DFT results

| Crystal | Space group | System | Theory | in-plane ρ$_0$ × λ (⊥ c) [10⁻¹⁶ Ω m²] | c-axis resistivity–mean free path product [10⁻¹⁶ Ω m²] |
|---|---|---|---|---|---|
| indium metal (In) | I4/mmm | at 8 GPa | GGA-PBEsol | 6.776 | 6.129 |